Ge2Se3S [Cm] / r2SCAN+rVV10 / electron eff. mass (16° off the (100) normal) 0.44 m₀ / electron effective mass m_e* along the b direction 0.59 m₀ / electron effective mass m_e* at 16° from c 0.60 m₀
HgNpGeI₆ [#149] / r2SCAN+rVV10 / in-plane (ab) electron effective mass 17 m₀ / electron effective mass along [001] 20 m₀
C₁₂H₄₄Cl₆N₆O₄ [#2] / r2SCAN+rVV10 / m_e* (17° from [1−10]) 1.1 m₀ / m_e* (8° from [110]) 1.2 m₀ / effective mass of electrons at an angle of 17° to the normal of the ab plane 3.9 m₀
thallium mercury vanadium bromide (TlHgV₂Br₈) [#1] / r2SCAN+U+rVV10 / m_e* (16° from [01−1]) 1.0 m₀ / m_e* (11° from [1−1−1]) 3.8 m₀ / electron effective mass at 8° from the a axis 7.5 m₀
potassium thallium vanadium fluoride (KTl₂V₃F₁₂) [#166] / r2SCAN+U / in-plane (ab) electron effective mass 5.5 m₀ / electron effective mass along [001] 35 m₀
CdMnPoO₆ [#163] / r2SCAN / in-plane (ab) electron effective mass 0.48 m₀ / electron effective mass along [001] 0.91 m₀
C₈H₄ClNO₂ [#33] / r2SCAN+rVV10 / electron effective mass along [001] 1.0 m₀ / electron effective mass m_e* along the b direction 5.2 m₀
cesium rubidium thallium chloride (CsRbTlCl₃) [#11] / r2SCAN+rVV10 / electron effective mass m_e* along the b direction 0.59 m₀ / effective mass of electrons at an angle of 18° to the normal of the ab plane 36 m₀
BaTi8O16 [C2/c] / r2SCAN+U / electron effective mass m_e* along the b direction 4.1 m₀ / electron effective mass at 15° from the a axis 9.6 m₀ / effective mass of electrons at an angle of 15° to the normal of the ab plane 37 m₀
NiSbO2Cl [P21/m] / r2SCAN+U+rVV10 / electron effective mass at 22° from the a axis 4.5 m₀ / m_e* (12° from [10−1]) 10 m₀ / electron effective mass m_e* along the b direction 22 m₀
BCl₃ [#176] / r2SCAN+rVV10 / in-plane (ab) electron effective mass 2.0 m₀ / electron effective mass along [001] 5.3 m₀
C5H6O3 [P212121] / r2SCAN+rVV10 / electron effective mass m_e* along the b direction 5.9 m₀ / effective electron mass in the a direction 8.7 m₀ / electron effective mass along [001] 14 m₀